Compound  Space group  Theory  Result
tetragonal Al₅Pd₄Ni  P4/mmm  HSE06  calculated band gap 0.00 eV
tetragonal Ni₂PtY₃  P4/mmm  PBEsol+DMFT  largest lasting moment of a d shell in the paramagnet 0.059 μB; largest instantaneous moment of a d shell 1.007 μB; mass enhancement of the quasiparticles 1.150